First-principles data

Crystal; Space group; Case; Theory; Remark; Result; experiment
fluorinated anatase TiO2(101), with 10.3 F per nm²; -; reaction Ti* + 4 F* + 3 HI(g) → Ti vacancy + TiFI3(g) + 3 HF(g) at a top Ti atom (originally bonded to 4 O and 2 F), 1.16 nm² cell; ωB97M-V//r2SCAN+rVV10; r2SCAN+rVV10 missed its lab check on which materials etch; overall reaction energy per atom removed 4.73 eV; -
rearranged form of bare C54-TiSi2(001), after adsorbing 23.0 O per nm²; -; reaction 1/2 O2(g) → O(surface), 1.57 nm² cell; r2SCAN+rVV10; "not checked against measurements; a rebuilt layer, which a real surface needn't reach"; "mean ΔE_rxn from zero up to this coverage -4.36 eV; coverage-averaged reaction energy, 15.3 nm⁻² → this coverage -4.46 eV"; -
cubic diamond (carbon); -; N_C–N_C pair, charge state +1, total spin 1/2, approximate point group D3d (-3m); PBEsol on HSE06 geometries; -; "summed spin population Σρ(C) 0.21 electrons; summed spin population Σρ(N) 0.79 electrons"; -
wurtzite GaN alloyed with Gd at 33.3% of the cation sites; -; ε = +3% (biaxial), (0001) film, Ga32Gd16N48 SQS supercell, collective wurtzite-to-wurtzite inversion via the layered-hexagonal geometry; r²SCAN; -; spontaneous polarisation along c, taken as half the switched charge 93.3 μC cm⁻²; -
hydroxylated monoclinic ZrO2(-111), with 4.5 bridging OH per nm²; -; Zr atom (bonded to 4 N, and to 2 O of the surface) of intact adsorbed Zr(NMe2)4, coverage 0.75 per nm²; PBEsol ΔSCF on r2SCAN+rVV10 geometries; "its lab check passed, but had no case like this; a bond of the surface opens; less sure for a transition metal in a compound"; Zr 3d5/2 core-level shift with respect to the substrate line -0.53 eV; -
TiC(100)-supported Sn_3 cluster (bare support); -; putative global minimum, unreacted with the surface; r2SCAN+rVV10; this method missed its lab check; "energy gain per atom on clustering of isolated adatoms (positive if clustering is favorable) 0.86 eV; adatom detachment energy (one atom, final state an isolated adatom) 1.22 eV; mean adsorption energy per atom relative to free atoms (positive = exothermic) 3.72 eV"; -
Co; Fm-3m; (301) surface, unreconstructed, vicinal to (100); LDA on rescaled PBEsol geometries; not checked against measurements; work function φ 4.8 eV; Co (fcc, Fm-3m): work function = 5 eV
bare Ni(111) surface; -; ordered monolayer of the phosphonic acid C12H27O3P (R-PO(OH)2 → RPO3* + H2, R = dodecyl), coverage 4.81 molecules nm⁻², 1 per surface cell; r2SCAN+rVV10 on rev-vdW-DF2 geometries; not checked against measurements; "ΔE_rxn per molecule (vs uncoated surface + gas, negative if favourable) -2.28 eV; work function Φ of the uncoated substrate 5.00 eV"; -
interstitial-type H defect near the boundary of non-crystalline ZrO2 on non-crystalline Al2O3; -; z = 5.8 Å into a-ZrO2 (z = 0 at interface 2), nearest bonded atoms 1 O at q = +1 and 2 Zr at q = -1; HSE; "one site in one model; a metastable level; the H stays a proton, with its electrons on the stack's own atoms; this method missed its lab check; includes rebonding"; "E_relax after vertical transition (-1 → 0) 2.58 eV; 1D configuration coordinate offset ΔQ, charge states 0/-1 8.5 amu^½ Å"; -
H3PO4-promoted hydrolysis by water of the Si-O bond of a Si(CH3)3-OSi(OH)3 model cluster (silylated oxide or low-k film), aqueous; -; microsolvated by 3 additional H2O, c(etchant) = 1 mol/L, direct path without an adduct; PBE0-D3(BJ)/SMD//B3LYP-D4; this method missed its lab check; Gibbs free energy of the reactant complex relative to the separated reactants at 25 °C 16.3 kJ/mol; -
adsorbed SiN(C(CH3)(NCH3))(CH3) on Ni/Si-terminated (010) NiSi (b < a < c); -; -; rev-vdW-DF2; -; "net atoms-in-molecules (AIM) charge of the adsorbate -0.06 e; work-function difference between the surface with and without the adsorbate, one adsorbate per 1.16 nm² -1.74 eV; upper end of the adsorbate's harmonic vibrational spectrum 3075 1/cm"; -
gas-phase dissociative electron attachment e⁻ + AsCl2(NEt2) → AsCl2 + NEt2⁻; -; -; CCSD(T)//ωB97X-D3(BJ); not checked against measurements; E_th (thermochemical, 0 K) 1.90 eV; -